Q: What does transition-state theory on rev-vdW-DF2//r²SCAN+rVV10 give for the reaction C6H11* + H2O → C6H12O + H* at a full inhibitor layer of 3-hexyne (bound by hexyne + H* → C6H11*; 3.0 per nm²) on hydroxylated monoclinic ZrO2(-111), with 4.5 bridging OH per nm² (1.33 nm² cell, gas at 10 Pa) (remark: r2SCAN+rVV10 missed its lab check on layers' densities and losses; a higher saddle may lie on the way; with estimated vibrations)?
A: The log10(net TOF / s⁻¹) at 150 °C, without competing reactions is -18.2, the log10(net TOF / s⁻¹) at 250 °C, without competing reactions is -14.4, the log10(net TOF / s⁻¹) at 350 °C, without competing reactions is -12.0 and the log10(net TOF / s⁻¹) at 450 °C, without competing reactions is -10.2.

Task: estimate the ωB97M-V//ωB97X-D3(BJ) result for the gas-phase dissociation As(iPr)Cl2⁻ → As(iPr)Cl⁻ + Cl (remark: not checked against measurements).
Answer: 0 K dissociation energy 3.41 eV